Calculated properties

[PET-OMAD-S (machine-learned potential)] YScC3N6 (No. 8), (1,1) superlattice: energy of formation = -0.81 eV/atom
[SevenNet-0 (machine-learned potential)] MnCoN2 (No. 115), (1,1) superlattice: energy of formation = -0.17 eV/atom
[DFT-LDA] NbIr3 (No. 194) (remark: doubtful: it includes the strain energy of another functional's geometry): energy of formation = -0.61 eV/atom
[optPBE-vdW] Sc2Ti2GaGe (No. 129), (2,2) superlattice (remark: doubtful: it includes the strain energy of another functional's geometry): energy of formation = -0.58 eV/atom